DFT results

With LAK on r2SCAN geometries, we obtain for an O atom (bonded to 3 In and 1 Zn; 3.42 Å from the defect) at interstitial H (charge -1; as a hydroxyl; nearest metals Zn at 2.2 Å, In at 2.3 Å, In at 2.4 Å, In at 2.6 Å and Zn at 2.7 Å) in amorphous indium zinc oxide with an atomic In:Zn ratio of 2:1 (remark: such values missed their lab check; a learned potential made the glass; it may ionize in a larger cell; metals trap two of the electrons, and in HSE06 such forms are almost never as stable as charge +1; includes a lasting rearrangement of the glass) an oxygen-17 quadrupolar coupling C_Q of 2.17 MHz.